Computed values

At the HISS level, a regular Si-Si bond with added 2 Cl near the interface of SiO2 on Si(001) (model 2) (1.9 Å into the Si from interface 1) (remark: one site in one model; the defect moves or rebonds away from this site; its rebonding leaves an atom further out short of a bond; not checked against measurements) shows a binding energy of 2 Cl relative to free atoms (positive = bound), in charge state +2 before and after of 4.78 eV and a binding energy of 2 Cl relative to free atoms (positive = bound), in charge state +1 before and after of 4.89 eV.